With DFT-r2SCAN, we obtain for neutral antisite Zr on the In sublattice in Zr3InN2 (P63/mmc) (36-atom cell, from the pure elements) a defect formation energy of 0.65 eV. With DFT-PBEsol, we obtain for a neutral Ti vacancy (site 1 of 6) in Ti6Cr2C3N5 (P1) (32-atom cell, from the pure elements) a defect formation energy of 5.62 eV.